Simulation summary

Crystal, Symmetry, Theory, Remark, Alloy formation enthalpy from the I4/mcm parent compounds Zr2Co and Zr2Ga [meV atom⁻¹]
Zr4GaCo, I422, DFT-PBEsol, doubtful: the cell and its end members may not have kept one structure, 45.52